Simulation summary

According to r2SCAN ΔSCF, Nb_Si in α-quartz silica (P3₂21) (charge +1, atom: O with 1 Si at 1.65 Å and 1 Nb at 1.83 Å, 1.8 Å from the defect) (remark: such values missed their lab check) has an O 1s BE shift vs. pristine crystal of 0.97 eV, an initial-state contribution to the O 1s core-level shift relative to the perfect crystal of 1.91 eV and a final-state contribution to the O 1s core-level shift relative to the perfect crystal of -0.94 eV.

At the r2SCAN ΔSCF on r2SCAN+rVV10 geometries level, an O atom (bonded to C, and to Zn of the surface; accepting an H bond from O) of intact adsorbed hexafluoroacetylacetone (enol) on bare amorphous InGaZnO₄ substrate (coverage 0.86 × 10¹⁴ cm⁻²) (remark: not checked against measurements; one small patch, and a learned potential made the glass; at best metastable, as a reacted form is lower; a bond of the surface opens) shows a core-level O 1s binding-energy shift (relative to O bonded to C in gaseous Hhfac) of -0.88 eV, an initial-state part of the O 1s shift (relative to O bonded to C in gaseous Hhfac) of 0.19 eV and a final-state (screening) part of the O 1s shift (relative to O bonded to C in gaseous Hhfac) of -1.07 eV.

According to LAK ΔSCF on r2SCAN geometries, an O atom (bonded to 4 Hf at 2.09 to 2.50 Å; 4.6 Å into the monoclinic HfO2(010) from the electrode's outer plane) in a stack of stack of HfO₂ (monoclinic, (010) orientation) between TiN(001) electrodes with its oxygen content raised by 3.7 atoms/nm² (remark: atoms' shifts narrowly missed their lab check; one small model of the interface; the shift's zero is unsure by a few tenths of an eV) has an O 1s core-electron binding energy shift (ΔCEBE), zeroed at the mean 3 to 5.5 Å from the metal in the monoclinic HfO₂(010) layer of 0.05 eV.